Simulation summary

Within PBEsol, a mercury substitutional on indium in tetragonal Ag₆InSn (P4/mmm) (1 out of 4) is found to have a density of states within about 0.4 eV of the Fermi level of 0.297 states/eV per atom.
Within LAK, 1T-nickel ditelluride (P3̄m1) is found to have a density of states within about 0.4 eV of the Fermi level of 0.484 states/eV per atom.
Within r²SCAN, a zinc substitutional on nickel in tetragonal AgAlNi (I4mm) (1 out of 9) is found to have a density of states within about 0.4 eV of the Fermi level of 0.367 states/eV per atom.
tetragonal Co₂FeLa₄MnSi₄ (I4̄2m) was studied in WC, where its density of states within about 0.4 eV of the Fermi level equals 0.726 states/eV per atom.